formula  symmetry  case  functional  remark  result
BiInSb2Te6  -  arsenic incorporated on the tellurium sublattice (As_Te) (next to 1 In and 2 Sb) in a sheet, site fraction 1/12  DFT (r2SCAN)  -  lattice constant a 4.250 Å; lattice parameter b 7.459 Å; height difference Δz between the highest and lowest atoms 7.440 Å; avg. dopant–NN distance (3 neighbors) 2.721 Å; areal strain based on area per atom -1.467 %
monoclinic Ca2LaCu4Si4  #12  silver incorporated on the copper sublattice (Ag_Cu) (3-fold site), site fraction 1/12  DFT (r2SCAN)  -  ΔE_sub 0.32 eV
CaP  P-62m  -  DD-r2SCANH  -  calculated widest band gap in the vicinity of the Fermi level 1.316 eV; calculated energy separation between the highest filled and lowest empty states 1.316 eV
tetragonal silver gallium disulfide  -  iron incorporated on the gallium sublattice (Fe_Ga), site fraction 1/8  DFT (PBEsol)  -  net magnetic moment of the simulation cell (spin only) 5 Bohr magnetons; maximum local spin moment 3.366 Bohr magnetons
Ti3RhIr8  P2/m  -  DFT (r2SCAN)  -  VRH shear modulus G 177.7 GPa; isotropic Young's modulus in the Voigt–Reuss–Hill (VRH) scheme 448.1 GPa; Poisson's ratio (Voigt–Reuss–Hill average) 0.261; v_L (polycrystal) 5.627 km/s; speed of sound (shear waves, polycrystal) 3.202 km/s; θ_D from the mean sound velocity 437.2 K
Nb4Pt  C2/m  -  TASK  -  calculated band-gap energy 0.00 eV
tetragonal BaMgGaSn2(100) surface  #119  7.0 Å thick film  DFT (r2SCAN)  -  work function Φ 3.43 eV
orthorhombic ditantalum pentoxide  #65  rhodium incorporated on the tantalum sublattice (Rh_Ta), site fraction 1/12  hybrid DFT (HSE06)  doubtful: it includes the strain energy of another functional's geometry  ΔE_sub 9.65 eV